| Formula | Case | Method | Remark | Result |
|---|---|---|---|---|
| native oxide of tungsten, modeled as amorphous WO$_{3}$ with 4.1 OH per nm² | reaction O-H* + HfCp2Me2 → O-Hf(C5H5)2Me* + CH4 (HfCp2Me2 = bis(cyclopentadienyl)dimethylhafnium), 1.46 nm² cell | r2SCAN+rVV10 | this method missed its lab check on barriers; a lower path may exist; one patch of a glass that a learned potential made | activation barrier relative to the adsorbed state 0.13 eV; transition-state energy relative to the separated reactants -0.81 eV |
| a-Si$_{2}$N$_{2}$O surface with 1.7 NH$_{2}$ nm⁻², 3.4 OH nm⁻² and 3.4 NH nm⁻² | reaction N-H* + Si3H8 → N-SiH2(SiH3)* + SiH4, 1.18 nm² cell | HSE06-D3(BJ)//r2SCAN+rVV10 | r2SCAN+rVV10 missed its lab check on barriers; its edge-sharing tetrahedra may be unusually reactive; one patch of a glass that a learned potential made; the slab has a lower form | activation barrier relative to the adsorbed state 1.68 eV; transition-state energy relative to the separated reactants 0.95 eV |
| α-cristobalite SiO2(101) with 4.9 single silanols per nm² | reaction O-SiH2I* + O3 → O-SiHI(OOOH)* (oxidant's insertion; following O-H* + SiH2I2 → O-SiH2I* + HI; the grafted Si is bonded to one O of the surface), 1.63 nm² cell | r2SCAN+rVV10 | not checked against measurements; one determinant describes ozone poorly | E$_{a}$ from the adsorbed state 0.30 eV; transition-state energy relative to the separated reactants -0.11 eV; reverse reaction barrier 3.70 eV; overall reaction barrier, maximum energy rise from any state to a subsequent state 0.30 eV |
| silicon (100)-(2×1) with a single hydrogen on each dimer atom | etch step (*Si)2(*SiH)SiF + HCl(g) → (*Si)(*SiH)SiClF + *SiH (HCl breaking the Si-Si back bond), 1.18 nm² cell | ωB97M-V//r2SCAN+rVV10 | r2SCAN+rVV10 missed its lab check on barriers | E$_{a}$ from the adsorbed state 1.53 eV; transition-state energy relative to the separated reactants 1.24 eV; E$_{a}$,rev 1.75 eV; overall activation energy, taken as the largest climb from any state to a later one 1.53 eV |
| 2×1-reconstructed Si$_{0.5}$Ge$_{0.5}$(100) surface, one F per dimer atom | etch step (*Ge)2SiF2 + F(g) → (*Ge)SiF3 + *Ge• (F• breaking the Si-Ge back bond, from the Si side; once the site has reacted with 1 F2), at a site where one Si atom starts bonded to F at 1.58, F at 1.59, Ge at 2.37, Ge at 2.37 Å, 1.22 nm² cell | r2SCAN+rVV10 | this method missed its lab check on barriers; no saddle was found; one random arrangement of the alloy; semilocal DFT tends to lower or remove radicals' barriers | transition-state energy relative to the initial state of the path 0.00 eV |
| pristine amorphous InGaZnO$_{4}$ surface | etch step CH3Cl(g) → CH3 (on 1 O) + Cl (on 2 Zn) (CH3Cl breaking its C-Cl bond), 1.16 nm² cell | RPBE//r2SCAN+rVV10 | not checked against measurements; one patch of a glass that a learned potential made | E$_{a}$ from the adsorbed state 0.72 eV; transition-state energy relative to the separated reactants 0.42 eV; E$_{a}$,rev 1.83 eV |
| amorphous Si3N4 with 4.3 NH2 and 4.3 NH per nm² | reaction N-H* + HfCp2Cl2 → N-Hf(C5H5)Cl2* + CpH (HfCp2Cl2 = dichlorobis(cyclopentadienyl)hafnium), 1.16 nm² cell | rev-vdW-DF2//r2SCAN+rVV10 | r2SCAN+rVV10 missed its lab check on barriers; a higher saddle may lie on the way; its edge-sharing tetrahedra may be unusually reactive; one patch of a glass that a learned potential made; the adsorbed and transition states count from slightly different forms of the surface; the slab has a lower form | activation barrier relative to the adsorbed state 1.70 eV |
| H-covered Si(001)-2×1, with one P atom as the first atom's partner in its dimer | reaction H* + H* → H2(g) (recombinative desorption) at neighbouring atoms of two dimers in one row (Si-H and Si-H), no H on P, 2.36 nm² cell | HSE06-D3(BJ)//r2SCAN+rVV10 | r2SCAN+rVV10 missed its lab check on barriers | activation energy barrier (E$_{a}$) 2.32 eV; reverse activation barrier measured from the adsorbed final state 0.05 eV; overall energy barrier including desorption (largest rise from any state to a later one) 2.35 eV |
| m-ZrO$_{2}$($\bar{1}$11) hydroxylated with 4.5 bridging OH nm⁻² | reaction O-H* + MoOF4 → O-MoF4(OH)*, 1.33 nm² cell | r2SCAN+rVV10 | this method missed its lab check on barriers; includes a rearrangement of the surface; other bonds change too | activation barrier relative to the adsorbed state 1.53 eV |
| hydroxylated monoclinic HfO2(-111), with 2.3 terminal OH, 2.3 bridging OH and 2.3 H2O per nm² | etch step *Hf + *OH + HF(g) → *Hf-F + H2O(g) (HF turning OH into H2O), 1.31 nm² cell | ωB97M-V//r2SCAN+rVV10 | not checked against measurements | E$_{a}$ from the adsorbed state 0.10 eV; transition-state energy relative to the separated reactants -0.61 eV; reverse reaction barrier with the products still adsorbed 0.82 eV |
| amorphous TiO$_{2}$ with 4.1 OH/nm² | reaction butanal → butanal* (bound by its C and its O), 1.46 nm² cell | HSE06-D3(BJ)//r2SCAN+rVV10 | r2SCAN+rVV10 missed its lab check on barriers; one patch of a glass that a learned potential made | activation barrier relative to the adsorbed state 0.54 eV; transition-state energy relative to the separated reactants -0.69 eV |
| Ru (0001), bare | reaction Hf(NEtMe)4 → Hf(NEtMe)3* + NEtMe* (Hf(NEtMe)4 = tetrakis(ethylmethylamido)hafnium), 1.01 nm² cell | r2SCAN+rVV10 | this method missed its lab check on barriers; crowded by its periodic images | activation barrier relative to the adsorbed state 0.78 eV; transition-state energy relative to the separated reactants -3.09 eV |
| amorphous Ta$_{2}$O$_{5}$ with 4.7 OH/nm² | reaction OH* + EtOH → OEt* + H2O (EtOH = ethanol), 1.27 nm² cell | ωB97M-V//r2SCAN+rVV10 | r2SCAN+rVV10 missed its lab check on barriers; one patch of a glass that a learned potential made; the slab has a lower form | activation barrier relative to the adsorbed state 0.86 eV; transition-state energy relative to the separated reactants -0.39 eV |
| amorphous-phase Si$_{4}$O$_{5}$N$_{2}$ | reaction Si-N + HF → Si-F + H-N of one molecule with one Si-N bond, at the bond with the lowest transition state found | r2SCAN+rVV10 | barely checked against measurements; a learned potential made the glass; probably about 0.2 eV too low, to judge by coupled cluster on molecules; the attacked bond doesn't fully break | reaction barrier measured from the molecule's most stable state beside the bond 0.25 eV |
| a-SiCN:H with 39 at.% H (modeled as Si$_{36}$N$_{22}$C$_{28}$H$_{54}$) | reaction Si-N + HBr → Si-Br + H-N of one molecule with one Si-N bond, at one 1.77 Å bond picked as typical, with the attacked Si bonded to 1 N and 3 C, and the leaving N to 3 Si at angles of 113° and 119° to the bond | rev-vdW-DF2 on r2SCAN+rVV10 geometries | barely checked against measurements; the glass is a bond-switching model; probably about 0.2 eV too low, to judge by coupled cluster on molecules; the highest of 2 saddles; the molecule is no longer intact at the start | reaction barrier measured from the molecule's most stable state beside the bond 1.37 eV |
| Ge(111)-H surface | reaction SiH4(g) + H* → SiH3* + H2(g) (exchange with a surface group; the molecule's Si atom gives one of its own H atoms to the leaving group, and takes the surface's) at a surface Ge atom, 1.25 nm² cell | r2SCAN+rVV10 | not checked against measurements | E$_{a}$ from the adsorbed state 2.36 eV; transition-state energy relative to the separated reactants 2.23 eV; reverse activation barrier measured from the adsorbed final state 2.55 eV; overall energy barrier including desorption (largest rise from any state to a later one) 2.36 eV |
| amorphous Al$_{2}$O$_{3}$ with 7.2 OH/nm² | reaction C2H3O2* + H2O → AcOH + OH* at a full inhibitor layer of acetic acid (bound by AcOH + OH* → C2H3O2* + H2O; 5.4 per nm²), 1.11 nm² cell | r2SCAN+rVV10 | this method missed its lab check on layers' densities and losses; a higher saddle may lie on the way; one patch of a glass that a learned potential made; the slab has a lower form; the top comes before the co-reactant splits | activation barrier relative to the adsorbed state 1.40 eV; transition-state energy relative to the separated reactants 0.35 eV |
| bare TiN(100) surface | reaction EtSH → SH* + C2H5* (EtSH = ethanethiol), 1.16 nm² cell | optB88-vdW//r2SCAN+rVV10 | r2SCAN+rVV10 missed its lab check on barriers; a lower path may exist | activation barrier relative to the adsorbed state 0.96 eV; transition-state energy relative to the separated reactants 0.11 eV |
| Mo (110), bare | reaction Mo(PhEt)2 → C16H19Mo* + H* (by C-H scission; Mo(PhEt)2 = bis(ethylbenzene)molybdenum) at a full inhibitor layer of butanethiol (bound by BuSH → C4H9S* + ½ H2; 5.9 per nm²), 1.54 nm² cell | r2SCAN+rVV10 | not checked against measurements; from a constrained structure, not a true saddle; the inhibitors move aside, over an unknown barrier | activation barrier relative to the adsorbed state 4.70 eV |
| OH-covered wurtzite ZnO(0001) with 5.6 bridging OH groups per nm² | reaction O-H* + SnI4 → O-SnI3* + HI (first ligand exchange), 1.08 nm² cell | r2SCAN+rVV10 | this method missed its lab check on barriers; the polar slab has an unscreened field | activation barrier from an intermediate 2.43 eV; transition-state energy relative to the separated reactants -1.09 eV; activation energy of the reverse reaction starting from an intermediate 0.96 eV; overall energy barrier including desorption (largest rise from any state to a later one) 2.44 eV |
| 4H-SiC(0001) covered with H | reaction AlCH3(g) + H* → AlH(CH3)* (insertion in a surface bond) at a surface Si atom, 0.98 nm² cell | r2SCAN+rVV10 | not checked against measurements | E$_{a}$ from the adsorbed state 0.42 eV; transition-state energy relative to the separated reactants 0.19 eV; activation energy of the reverse reaction starting from an intermediate 1.63 eV; overall reaction barrier, maximum energy rise from any state to a subsequent state 0.42 eV |
| Cu (111), bare | reaction [C2F3O2]* + HfCp(NMe2)3 → NMe2* + [C2F3O2]Hf(C5H5)(NMe2)2* (HfCp(NMe2)3 = (cyclopentadienyl)tris(dimethylamido)hafnium) at a full inhibitor layer of CF3COOH (bound by CF3COOH → C2O2F3* + ½ H2; 6.1 per nm²), less one molecule per cell,, 1.48 nm² cell | rev-vdW-DF2//r2SCAN+rVV10 | not checked against measurements; from a constrained structure, not a true saddle; the adsorbed precursor is ionized, so this holds only at about one per cell | activation barrier relative to the adsorbed state 2.18 eV |
| otherwise clean Si(001)-2×1 with one As atom in the nearest like top site not bonded to the site | reaction Cl* + H* → HCl(g) (recombinative desorption) at the two atoms of one dimer (Si-Cl and Si-H), 2.36 nm² cell | RPBE//r2SCAN+rVV10 | r2SCAN+rVV10 missed its lab check on barriers; the saddle may be that of another motion | activation energy barrier (E$_{a}$) 2.51 eV; reverse activation barrier measured from the adsorbed final state -0.01 eV; overall energy barrier including desorption (largest rise from any state to a later one) 2.52 eV |
| a-Si:H with 10 at.% H (H$_{12}$Si$_{108}$ model) | reaction Si-Si + H2 → Si-H + H-Si of one molecule with one Si-Si bond, at one 2.43 Å bond picked for a low product, with the attacked Si bonded to 4 Si, and the leaving Si to 4 Si at angles of 62°, 91° and 119° to the bond | PBE0-D3(BJ) on r2SCAN+rVV10 geometries | barely checked against measurements; a learned potential made the glass; probably about 0.2 eV too low, to judge by coupled cluster on molecules; the highest of 2 saddles; a higher saddle may lie on the way | reaction barrier measured from the molecule's most stable state beside the bond 1.09 eV |
| AlN(0001), with NH2 on three in four of the top Al atoms and NH3 on the rest | reaction N-H* + Ru(dmpd)2 → N-Ru(dmpd)* + Hdmpd (Ru(dmpd)2 = bis(2,4-dimethylpentadienyl)ruthenium), 1.00 nm² cell | ωB97M-V//r2SCAN+rVV10 | r2SCAN+rVV10 missed its lab check on barriers; a lower path may exist; the polar slab has an unscreened field | activation barrier relative to the adsorbed state 2.83 eV; transition-state energy relative to the separated reactants 1.98 eV |
| fluorinated silica glass (SiOF) at 7 at.% F (simulated as Si$_{36}$F$_{8}$O$_{68}$) | reaction Si-O + NH3 → Si-NH2 + H-O of one molecule with one Si-O bond, at one 1.62 Å bond picked as typical, with the attacked Si bonded to 4 O, and the leaving O to 2 Si at an angle of 142° to the bond | r2SCAN on r2SCAN+rVV10 geometries | barely checked against measurements; the glass is a bond-switching model; other bonds change too; probably about 0.2 eV too low, to judge by coupled cluster on molecules; includes the molecule's move from another atom, where it may react more easily | reaction barrier measured from the molecule's most stable state beside the bond 1.81 eV |